Simulation summary

PBEsol gives rhombohedral Ni3PdSc4 [R-3m] an elastic tensor component C33 of 187.0 GPa, an elastic tensor component C44 of 44.78 GPa, a Poisson's ratio from the Hill-averaged bulk and shear moduli of 0.329, a longitudinal sound velocity v_l (polycrystalline) of 5.485 km/s, a speed of sound (shear waves, polycrystal) of 2.768 km/s and a θ_D^el of 368.2 K.
HISS predicts that hexagonal Ta5CN4 [P-6m2] has an elastic tensor component C33 of 957.3 GPa, an elastic tensor component C44 of 244.4 GPa and a Poisson's ratio from the Hill-averaged bulk and shear moduli of 0.204.
PBEsol gives tetragonal Zn4PdPt5 [P4/mmm] an elastic tensor component C33 of 252.1 GPa, an elastic tensor component C44 of 91.44 GPa, a Poisson's ratio from the Hill-averaged bulk and shear moduli of 0.342, a longitudinal sound velocity v_l (polycrystalline) of 4.434 km/s, a speed of sound (shear waves, polycrystal) of 2.170 km/s and a θ_D^el of 300.2 K.
PBEsol predicts that tetragonal NiIr4 [I4/m] has an elastic tensor component C33 of 540.9 GPa, an elastic tensor component C44 of 232.4 GPa, a Poisson's ratio from the Hill-averaged bulk and shear moduli of 0.272, a longitudinal sound velocity v_l (polycrystalline) of 5.463 km/s, a speed of sound (shear waves, polycrystal) of 3.058 km/s and a θ_D^el of 426.6 K.
PBEsol predicts that tetragonal Rh5MoV4 [P4/mmm] has an elastic tensor component C33 of 426.7 GPa, an elastic tensor component C44 of 146.0 GPa and a Poisson's ratio from the Hill-averaged bulk and shear moduli of 0.302.
r2SCAN gives tetragonal Ni2RuW [P4/mmm] an elastic tensor component C33 of 404.1 GPa, an elastic tensor component C44 of 171.3 GPa, a Poisson's ratio from the Hill-averaged bulk and shear moduli of 0.298, a longitudinal sound velocity v_l (polycrystalline) of 5.912 km/s, a speed of sound (shear waves, polycrystal) of 3.171 km/s and a θ_D^el of 454.4 K.
PBEsol gives hexagonal Ga3Pd2Y3Ge [P-62m] an elastic tensor component C33 of 138.3 GPa, an elastic tensor component C44 of 50.27 GPa, a Poisson's ratio from the Hill-averaged bulk and shear moduli of 0.283, a longitudinal sound velocity v_l (polycrystalline) of 4.747 km/s, a speed of sound (shear waves, polycrystal) of 2.611 km/s and a θ_D^el of 321.9 K.
AM05 predicts that Mg2Cd2S3Se [P4/mmm] has an elastic tensor component C33 of 144.7 GPa, an elastic tensor component C44 of 38.42 GPa, a Poisson's ratio from the Hill-averaged bulk and shear moduli of 0.256, a longitudinal sound velocity v_l (polycrystalline) of 5.309 km/s, a speed of sound (shear waves, polycrystal) of 3.041 km/s and a θ_D^el of 371.7 K.
PBEsol gives Fr2ThI6 [P-3m1] an elastic tensor component C33 of 17.04 GPa, an elastic tensor component C44 of 2.25 GPa, a Poisson's ratio from the Hill-averaged bulk and shear moduli of 0.315, a longitudinal sound velocity v_l (polycrystalline) of 1.684 km/s, a speed of sound (shear waves, polycrystal) of 0.876 km/s and a θ_D^el of 81.06 K.
PBEsol predicts that trigonal Zn2Au2MgBa [P-3m1] has an elastic tensor component C33 of 81.71 GPa, an elastic tensor component C44 of 15.96 GPa, a Poisson's ratio from the Hill-averaged bulk and shear moduli of 0.332, a longitudinal sound velocity v_l (polycrystalline) of 3.308 km/s, a speed of sound (shear waves, polycrystal) of 1.660 km/s and a θ_D^el of 198.2 K.
PBEsol predicts that hexagonal InKO2 [P63/mmc] has an elastic tensor component C33 of 164.8 GPa, an elastic tensor component C44 of 37.36 GPa, a Poisson's ratio from the Hill-averaged bulk and shear moduli of 0.279, a longitudinal sound velocity v_l (polycrystalline) of 5.482 km/s, a speed of sound (shear waves, polycrystal) of 3.038 km/s and a θ_D^el of 414.4 K.
HISS gives tetragonal Ga2ScLa [P4/mmm] an elastic tensor component C33 of 125.6 GPa, an elastic tensor component C44 of 60.11 GPa and a Poisson's ratio from the Hill-averaged bulk and shear moduli of 0.261.
PBEsol predicts that Pd4Au4Ag [I4/mmm] has an elastic tensor component C33 of 218.2 GPa, an elastic tensor component C44 of 70.00 GPa, a Poisson's ratio from the Hill-averaged bulk and shear moduli of 0.380, a longitudinal sound velocity v_l (polycrystalline) of 3.979 km/s, a speed of sound (shear waves, polycrystal) of 1.753 km/s and a θ_D^el of 234.8 K.
PBEsol predicts that hexagonal Hf4C2AsSe [P-6m2] has an elastic tensor component C33 of 331.6 GPa, an elastic tensor component C44 of 157.7 GPa, a Poisson's ratio from the Hill-averaged bulk and shear moduli of 0.222, a longitudinal sound velocity v_l (polycrystalline) of 5.337 km/s, a speed of sound (shear waves, polycrystal) of 3.189 km/s and a θ_D^el of 422.0 K.
r2SCAN predicts that WRuCu2 [P4/mmm] has an elastic tensor component C33 of 272.5 GPa, an elastic tensor component C44 of 125.7 GPa, a Poisson's ratio from the Hill-averaged bulk and shear moduli of 0.360, a longitudinal sound velocity v_l (polycrystalline) of 5.125 km/s, a speed of sound (shear waves, polycrystal) of 2.396 km/s and a θ_D^el of 339.9 K.
rVV10 gives rhombohedral Nb2CSe2 [R-3m] an elastic tensor component C33 of 59.98 GPa, an elastic tensor component C44 of 10.94 GPa and a Poisson's ratio from the Hill-averaged bulk and shear moduli of 0.271.
PBEsol gives tetragonal Pt4Ta3 [I4/mmm] an elastic tensor component C33 of 420.5 GPa, an elastic tensor component C44 of 125.2 GPa and a Poisson's ratio from the Hill-averaged bulk and shear moduli of 0.354.
HSE06 gives tetragonal GaAgMg2Se4 [I-42m] an elastic tensor component C33 of 62.04 GPa, an elastic tensor component C44 of 24.97 GPa, a Poisson's ratio from the Hill-averaged bulk and shear moduli of 0.342, a longitudinal sound velocity v_l (polycrystalline) of 4.154 km/s, a speed of sound (shear waves, polycrystal) of 2.035 km/s and a θ_D^el of 230.4 K.
r2SCAN predicts that tetragonal PbMgBa [P4/nmm] has an elastic tensor component C33 of 46.80 GPa, an elastic tensor component C44 of 17.94 GPa, a Poisson's ratio from the Hill-averaged bulk and shear moduli of 0.222, a longitudinal sound velocity v_l (polycrystalline) of 3.132 km/s, a speed of sound (shear waves, polycrystal) of 1.873 km/s and a θ_D^el of 190.2 K.
PBEsol predicts that YAgS2 [P-421m] has an elastic tensor component C33 of 95.13 GPa, an elastic tensor component C44 of 32.37 GPa, a Poisson's ratio from the Hill-averaged bulk and shear moduli of 0.299, a longitudinal sound velocity v_l (polycrystalline) of 4.715 km/s, a speed of sound (shear waves, polycrystal) of 2.525 km/s and a θ_D^el of 304.3 K.
PBEsol gives tetragonal RuNbC [P4/nmm] an elastic tensor component C33 of 533.8 GPa, an elastic tensor component C44 of 162.2 GPa, a Poisson's ratio from the Hill-averaged bulk and shear moduli of 0.251, a longitudinal sound velocity v_l (polycrystalline) of 7.474 km/s, a speed of sound (shear waves, polycrystal) of 4.312 km/s and a θ_D^el of 621.5 K.
PBEsol gives In2Ga4PAs5 [P3m1] an elastic tensor component C33 of 138.1 GPa, an elastic tensor component C44 of 29.20 GPa, a Poisson's ratio from the Hill-averaged bulk and shear moduli of 0.267 and a Vickers hardness (empirical model) of 5.336 GPa.
PBEsol predicts that hexagonal PdRhAs [P-62m] has an elastic tensor component C33 of 235.6 GPa, an elastic tensor component C44 of 87.20 GPa, a Poisson's ratio from the Hill-averaged bulk and shear moduli of 0.365, a longitudinal sound velocity v_l (polycrystalline) of 5.135 km/s, a speed of sound (shear waves, polycrystal) of 2.364 km/s and a θ_D^el of 324.9 K.
PBEsol predicts that CsK2AsO4 [I-42m] has an elastic tensor component C33 of 36.02 GPa, an elastic tensor component C44 of 10.05 GPa, a Poisson's ratio from the Hill-averaged bulk and shear moduli of 0.366, a longitudinal sound velocity v_l (polycrystalline) of 3.608 km/s, a speed of sound (shear waves, polycrystal) of 1.657 km/s and a θ_D^el of 205.1 K.